Computed values

reaction 11 AlH3(N(CH3)3)(g) + RuF5(g) → RuAl6(s) + 5 AlF(g) + 11 N(CH3)3(g) + 33/2 H2(g) by ωB97M-V with measured sublimation enthalpies and rev-vdW-DF2's formation energy of the solid (remark: this method missed its lab check) -> reaction enthalpy ΔH at T = 298 K -6.25 eV
MoSi2(s) formation via MoCl5(g) + 13/4 SiH3CH3(g) → MoSi2(s) + 5/4 SiCl4(g) + 13/4 H2(g) + 13/4 CH4(g) by ωB97M-V with measured sublimation enthalpies and rev-vdW-DF2's formation energy of the solid (remark: this method missed its lab check) -> reaction enthalpy ΔH at T = 298 K -7.43 eV
reaction TaI5(g) + 2 SiHCl3(g) + 9/2 H2(g) → TaSi2(s) + 6 HCl(g) + 5 HI(g) by ωB97M(2) with measured sublimation enthalpies and rev-vdW-DF2's formation energy of the solid (remark: the same calculation in ωB97M-V missed its lab check) -> reaction enthalpy ΔH at T = 298 K 6.31 eV
reaction NbCp(CO)4(g) + Si2Cl6(g) + 23/6 H2(g) → NbSi2(s) + 5/3 CH3CCH(g) + 4 CO(g) + 6 HCl(g) by CCSD(T) with measured sublimation enthalpies and rev-vdW-DF2's formation energy of the solid -> reaction enthalpy ΔH at T = 298 K 6.61 eV
reaction Rh(EtCp)(chd)(g) + 13/2 N2H4(g) → Rh(s) + 13 HCN(g) + 15 H2(g), chd: 1,3-cyclohexadiene by ωB97M(2) with measured sublimation enthalpies (remark: the same calculation in ωB97M-V missed its lab check) -> reaction enthalpy ΔH at T = 298 K 10.27 eV
reaction MoH2(EtCp)2(g) + 4 chd(g) → Mo(s) + 4 C6H6(g) + 7 C2H4(g), chd: 1,3-cyclohexadiene by ωB97M-V with measured sublimation enthalpies (remark: this method missed its lab check) -> reaction enthalpy ΔH at T = 298 K 0.92 eV
the reaction IrF6(g) + 3/2 N2H4(g) → Ir(s) + 3/2 N2(g) + 6 HF(g) by ωB97M-V with measured sublimation enthalpies (remark: this method missed its lab check) -> reaction enthalpy ΔH at T = 298 K -8.62 eV
the reaction 3 Pt(MeCp)(CH3)3(g) + SiHCl3(g) → Pt3Si(s) + 3 cyclo[C(CH2)CHCHCHCH](g) + 2 C2H4(g) + 5 CH4(g) + 3 HCl(g) by ωB97M-V with measured sublimation enthalpies and rev-vdW-DF2's formation energy of the solid (remark: this method missed its lab check) -> reaction enthalpy ΔH at T = 298 K -2.59 eV